Calculated properties

At the AM05 level, orthorhombic AgMo6 in Fmmm shows a DOS within ~0.2 eV of E_F of 0.617 states/eV per atom.